Simulation summary

[binary-encounter-Bethe (BEB) theory on Hartree-Fock orbitals with an ωB97M-V threshold] gaseous PdCpF, name: (cyclopentadienyl)fluoropalladium (remark: not checked against measurements; Hartree-Fock's electronic state may differ from DFT's; a ground state's spin is unsure): total electron-impact ionization cross section at 70 eV = 15.2 Å², total electron-impact ionization cross section at 100 eV = 15.3 Å², total electron-impact ionization cross section at 200 eV = 12.8 Å², total electron-impact ionization cross section at 500 eV = 7.88 Å², total electron-impact ionization cross section at 1000 eV = 4.87 Å²
[binary-encounter-Bethe (BEB) theory on Hartree-Fock orbitals with an ωB97M-V threshold] gaseous Zn(OH)(dmap), name: (1-dimethylamino-2-propoxo)(hydroxo)zinc (remark: not checked against measurements): total electron-impact ionization cross section at 70 eV = 19.9 Å², total electron-impact ionization cross section at 100 eV = 20.1 Å², total electron-impact ionization cross section at 200 eV = 16.9 Å², total electron-impact ionization cross section at 500 eV = 10.5 Å², total electron-impact ionization cross section at 1000 eV = 6.59 Å²
[binary-encounter-Bethe (BEB) theory on Hartree-Fock orbitals with an ωB97M-V threshold] gaseous SnH2, name: tin dihydride (remark: not checked against measurements): total electron-impact ionization cross section at 70 eV = 5.50 Å², total electron-impact ionization cross section at 100 eV = 4.89 Å², total electron-impact ionization cross section at 200 eV = 3.41 Å², total electron-impact ionization cross section at 500 eV = 1.82 Å², total electron-impact ionization cross section at 1000 eV = 1.06 Å²
[binary-encounter-Bethe (BEB) theory on Hartree-Fock orbitals with an ωB97M-V threshold] gaseous PdCl2(PMe3), name: dichloro(trimethylphosphine)palladium (remark: not checked against measurements; Hartree-Fock's electronic state may differ from DFT's): total electron-impact ionization cross section at 70 eV = 22.5 Å², total electron-impact ionization cross section at 100 eV = 22.0 Å², total electron-impact ionization cross section at 200 eV = 17.6 Å², total electron-impact ionization cross section at 500 eV = 10.4 Å², total electron-impact ionization cross section at 1000 eV = 6.29 Å²
[binary-encounter-Bethe (BEB) theory on Hartree-Fock orbitals with an ωB97M-V threshold] gaseous Hf(vinyl)4, name: tetravinylhafnium (remark: not checked against measurements; Hartree-Fock's electronic state may differ from DFT's): total electron-impact ionization cross section at 70 eV = 24.0 Å², total electron-impact ionization cross section at 100 eV = 23.1 Å², total electron-impact ionization cross section at 200 eV = 18.1 Å², total electron-impact ionization cross section at 500 eV = 10.5 Å², total electron-impact ionization cross section at 1000 eV = 6.35 Å²
[binary-encounter-Bethe (BEB) theory on Hartree-Fock orbitals with an ωB97M-V threshold] gaseous MnH(CO)4, name: tetracarbonylhydridomanganese (remark: not checked against measurements; Hartree-Fock's electronic state may differ from DFT's): total electron-impact ionization cross section at 70 eV = 13.6 Å², total electron-impact ionization cross section at 100 eV = 14.1 Å², total electron-impact ionization cross section at 200 eV = 12.4 Å², total electron-impact ionization cross section at 500 eV = 7.93 Å², total electron-impact ionization cross section at 1000 eV = 4.99 Å²
[binary-encounter-Bethe (BEB) theory on Hartree-Fock orbitals with an ωB97M-V threshold] gaseous ZnEt(SMe), name: ethyl(methanethiolato)zinc (remark: not checked against measurements): total electron-impact ionization cross section at 70 eV = 15.2 Å², total electron-impact ionization cross section at 100 eV = 14.7 Å², total electron-impact ionization cross section at 200 eV = 11.7 Å², total electron-impact ionization cross section at 500 eV = 7.03 Å², total electron-impact ionization cross section at 1000 eV = 4.35 Å²
[binary-encounter-Bethe (BEB) theory on Hartree-Fock orbitals with an ωB97M-V threshold] gaseous SiCl3(acac), name: (acetylacetonato)trichlorosilane (remark: not checked against measurements): total electron-impact ionization cross section at 70 eV = 24.4 Å², total electron-impact ionization cross section at 100 eV = 24.0 Å², total electron-impact ionization cross section at 200 eV = 19.3 Å², total electron-impact ionization cross section at 500 eV = 11.4 Å², total electron-impact ionization cross section at 1000 eV = 6.92 Å²
[binary-encounter-Bethe (BEB) theory on Hartree-Fock orbitals with an ωB97M-V threshold] gaseous GeCl(OH)2, name: chlorodihydroxogermanium (remark: not checked against measurements): total electron-impact ionization cross section at 70 eV = 9.13 Å², total electron-impact ionization cross section at 100 eV = 9.05 Å², total electron-impact ionization cross section at 200 eV = 7.37 Å², total electron-impact ionization cross section at 500 eV = 4.41 Å², total electron-impact ionization cross section at 1000 eV = 2.69 Å²
[binary-encounter-Bethe (BEB) theory on Hartree-Fock orbitals with an ωB97M-V threshold] gaseous SnMe3(NSi2H6), name: (disilylamido)trimethyltin (remark: not checked against measurements): total electron-impact ionization cross section at 70 eV = 22.4 Å², total electron-impact ionization cross section at 100 eV = 21.3 Å², total electron-impact ionization cross section at 200 eV = 16.3 Å², total electron-impact ionization cross section at 500 eV = 9.31 Å², total electron-impact ionization cross section at 1000 eV = 5.57 Å²
[binary-encounter-Bethe (BEB) theory on Hartree-Fock orbitals with an ωB97M-V threshold] gaseous Pt(CO)4, name: tetracarbonylplatinum (remark: not checked against measurements; Hartree-Fock's electronic state may differ from DFT's): total electron-impact ionization cross section at 70 eV = 15.4 Å², total electron-impact ionization cross section at 100 eV = 15.8 Å², total electron-impact ionization cross section at 200 eV = 13.5 Å², total electron-impact ionization cross section at 500 eV = 8.41 Å², total electron-impact ionization cross section at 1000 eV = 5.23 Å²
[binary-encounter-Bethe (BEB) theory on Hartree-Fock orbitals with an ωB97M-V threshold] gaseous OsCl3, name: osmium trichloride (remark: not checked against measurements; Hartree-Fock's electronic state may differ from DFT's): total electron-impact ionization cross section at 70 eV = 13.4 Å², total electron-impact ionization cross section at 100 eV = 13.0 Å², total electron-impact ionization cross section at 200 eV = 10.3 Å², total electron-impact ionization cross section at 500 eV = 6.06 Å², total electron-impact ionization cross section at 1000 eV = 3.67 Å²